## Ni(tmeda)(C2H5)Cl adsorbed on Al-terminated Ni2Al3(10-11), tmeda: tetramethylethylenediamine
rev-vdW-DF2 results
remark: a bond is so stretched that an adsorbate may be little more than its pieces; a pose with a barely broken bond is lower; some starts fell apart, so it may be short-lived
shortest bond from adsorbate Ni to surface Al: 2.38 Å
shortest bond from adsorbate C to surface Al: 2.09 Å
shortest bond from adsorbate Cl to surface Al: 2.29 Å
C-C bond length within the adsorbate: 1.53 Å
longest C-N bond length within the adsorbate: 1.51 Å
Ni-Cl bond length within the adsorbate: 2.49 Å